Calculated properties

- CaPbF6 (R-3): DFT (PBEsol) calculated smallest direct gap 2.852 eV
- Ti5Fe4Au (P4/mmm): SevenNet-0 (machine-learned potential) shear modulus (Hill average) 26.91 GPa, Young's modulus (Hill average) 76.18 GPa, elastic constant C11 214.1 GPa, elastic constant C12 125.9 GPa, elastic constant C13 121.9 GPa, elastic constant C33 187.2 GPa